Simulation summary

GGA-PBE run on AlPb2NbO6 (Pmm2) (remark: doubtful) finished: calculated E_gap = 1.85 eV